DFT results

Crystal; Space group; Case; Method; Mean outward shift of the defect site's first shell of neighbours [Å]; Largest shift of a host atom [Å]
TiHf2NbO8; Cmm2; neutral Hf vacancy (site 1 of 2), 24-atom cell; DFT (r2SCAN); 0.191; 0.230